First-principles data

Task: estimate the DFT-r2SCAN result for Co at the Σ5 (001) twist grain boundary in fcc Cu (substituting for Cu, 3.13 solute atoms per nm²).
Answer: minimum Co-Cu internuclear distance 2.58 Å, Co solute Bader net charge 0.24 e, change in grain boundary normal expansion with respect to the clean boundary 0.00 Å and magnetic moment at the Co solute site 1.93 μB